{"compound": "Ba3N", "space_group": "#193", "system": "(11-20) slab", "method": "r²SCAN+rVV10", "E_vac − E_F [eV]": 2.5}
{"compound": "Ti2Ta4Nb5", "space_group": "#2", "system": "(131) slab", "method": "DFT-r2SCAN", "E_vac − E_F [eV]": 3.6}
{"compound": "ZnZr8N4", "space_group": "#87", "system": "(310) slab", "method": "DFT-r2SCAN", "E_vac − E_F [eV]": 3.6}
{"compound": "Sc3Ni2", "space_group": "#2", "system": "(20-1) slab, spin polarisation off", "method": "DFT-r2SCAN", "E_vac − E_F [eV]": 3.6}
{"compound": "LiMgPdSb", "space_group": "F-43m", "system": "(110) surface", "method": "DFT-PBEsol", "E_vac − E_F [eV]": 3.0}
{"compound": "HfGaGe", "space_group": "#63", "system": "(021) slab", "method": "DFT-r2SCAN", "E_vac − E_F [eV]": 4.2}
{"compound": "PtPb2", "space_group": "#140", "system": "(310) slab", "method": "r²SCAN+rVV10", "E_vac − E_F [eV]": 4.0}
{"compound": "Ti4Ta2Nb5", "space_group": "#2", "system": "(1-33) slab", "method": "DFT-r2SCAN", "E_vac − E_F [eV]": 3.5}
{"compound": "A15 Nb3Al", "system": "(111) slab", "method": "r²SCAN+rVV10", "E_vac − E_F [eV]": 3.9}
{"compound": "A15 Nb3Os", "space_group": "Pm-3n", "system": "(110) surface", "method": "DFT-r2SCAN", "E_vac − E_F [eV]": 3.9}
{"compound": "MgNiIn", "space_group": "Fddd", "system": "(133) surface, no spin", "method": "DFT-PBEsol", "E_vac − E_F [eV]": 4.1}
{"compound": "ZrNbTe4", "space_group": "C2/m", "system": "(100) surface", "method": "r²SCAN+D4", "E_vac − E_F [eV]": 4.8}
{"compound": "Hf3Ta2Ge3", "space_group": "P63/mcm", "system": "(21-30) surface", "method": "DFT-r2SCAN", "E_vac − E_F [eV]": 4.1}
{"compound": "Rh2Si", "space_group": "#140", "system": "(211) slab", "method": "DFT-r2SCAN", "E_vac − E_F [eV]": 5.0}
{"compound": "Mg2Pt2Ga", "space_group": "#71", "system": "(112) slab", "method": "DFT-r2SCAN", "E_vac − E_F [eV]": 4.2}
{"compound": "V2GaN", "space_group": "#194", "system": "(10-10) slab", "method": "DFT-r2SCAN", "E_vac − E_F [eV]": 3.9}
{"compound": "Fe8Co2Si", "space_group": "#12", "system": "(10-1) slab", "method": "DFT-r2SCAN", "E_vac − E_F [eV]": 4.5}
{"compound": "Ba3In4Bi4", "space_group": "#71", "system": "(015) slab", "method": "r²SCAN+rVV10", "E_vac − E_F [eV]": 3.4}
{"compound": "Sc3SnN2", "space_group": "#194", "system": "(10-12) slab", "method": "DFT-r2SCAN", "E_vac − E_F [eV]": 3.2}
{"compound": "ordered W0.8Mo0.2", "space_group": "#87", "system": "(210) slab", "method": "DFT-r2SCAN", "E_vac − E_F [eV]": 4.4}
{"compound": "Sn2Te3", "space_group": "R-3m", "system": "(0001) surface", "method": "r²SCAN+rVV10", "E_vac − E_F [eV]": 4.9}
{"compound": "Nb6AuSb", "space_group": "#200", "system": "(221) slab", "method": "DFT-r2SCAN", "E_vac − E_F [eV]": 3.9}
{"compound": "LaCu2Ge2", "space_group": "#139", "system": "(112) slab", "method": "DFT-r2SCAN", "E_vac − E_F [eV]": 4.0}
{"compound": "C15 GdNi2", "system": "(331) slab", "method": "DFT-r2SCAN", "E_vac − E_F [eV]": 3.2}
{"compound": "Ta2NiSi2", "space_group": "C2/m", "system": "(311) surface, no spin", "method": "DFT-r2SCAN", "E_vac − E_F [eV]": 4.4}
{"compound": "Cr2Rh3", "space_group": "#139", "system": "(105) slab", "method": "r²SCAN+rVV10", "E_vac − E_F [eV]": 4.7}
{"compound": "Pd8CuAu2", "space_group": "#12", "system": "(31-1) slab", "method": "DFT-r2SCAN", "E_vac − E_F [eV]": 5.0}
{"compound": "cubic MoC", "space_group": "Fm-3m", "system": "(100) surface", "experimental value": "MoC (phase not stated): work function = 3.8 eV", "method": "DFT-r2SCAN", "E_vac − E_F [eV]": 4.4}
{"compound": "Nb7P4", "space_group": "#12", "system": "(20-1) slab", "method": "DFT-r2SCAN", "E_vac − E_F [eV]": 3.7}
{"compound": "Ag3BiTe4", "space_group": "#2", "system": "(001) slab", "method": "r²SCAN+rVV10", "E_vac − E_F [eV]": 5.3}
{"compound": "SrCu2As2", "space_group": "I4/mmm", "system": "(116) surface", "method": "r²SCAN+rVV10", "E_vac − E_F [eV]": 3.9}
{"compound": "Fe8Al", "space_group": "R-3", "system": "(12-32) surface", "method": "DFT-r2SCAN", "E_vac − E_F [eV]": 3.8}